Computed values

formula & space group & functional & remark & elastic stiffness c11 [GPa] & elastic stiffness c12 [GPa] & elastic stiffness c13 [GPa] & elastic stiffness c33 [GPa] & elastic stiffness c44 [GPa] \\
\hline
AsCNaO & R3m & SevenNet-l3i5 (machine-learned potential) & doubtful: the cell is unstable against strain in DFT & 6.43 & 5.71 & 7.17 & 24.33 & 1.06 \\